PET-OMat-S (machine-learned potential) gives orthorhombic Ge3Si2Sn (No. 36) a shear modulus (Hill average) of 43.33 GPa, a Young's modulus (Hill average) of 105.3 GPa, a highest zone-centre vibration of the computed cell of 389.7 cm⁻¹ and an energy of mixing from SiGe and SnGe in the P63mc structure of 11.85 meV/atom. PBEsol predicts that the (100) surface of Hf4CN (Cmmm) (7.5 Å film) has a surface energy of 2.62 J/m2. PBE gives Ge substituting for Bi in K2AgBiSb2 (P-4m2) (1 in 4) a substitution energy of 0.01 eV. LDA (VWN) gives a sheet of Hf4S3Se5 a theoretical band gap of 0.58 eV. WC predicts that a neutral In-on-Ag antisite in Li2AgIn (F-43m) (32-atom cell, from the pure elements) (remark: doubtful: it includes the strain energy of another functional's geometry) has a formation energy of -0.15 eV. r2SCAN predicts that the (110) surface of germanium-IV (hydrogen-terminated film, 9.8 Å thick) has an ionization energy of 4.40 eV. LDA predicts that hexagonal AgAu2Sn (No. 187) has a volume of 20.4 Å³/atom. PBE gives the (11-20) surface of trigonal CoNiPd (No. 156) (5.3 Å thin film) a density of states within about 0.2 eV of the Fermi level of 1.251 states/eV per atom, a spin polarisation near the Fermi level of -77.78 % and a largest spin moment on one atom of 2.004 μB. r2SCAN predicts that the (110) surface of zinc-blende AlP (F-43m) (11.7 Å film) (remark: doubtful: it includes the strain energy of another functional's geometry) has a surface energy of 1.04 J/m2. WC predicts that Ag (Fm-3m) has a mean Fermi velocity of 14.13 10⁵ m/s. PBEsol predicts that the (110) surface of Mg2CdZnO4 (P4mm) (4.4 Å film) has a surface energy of 0.74 J/m2. PBE gives cubic Mg4O8PbSn (No. 216) a bulk modulus of 133 GPa.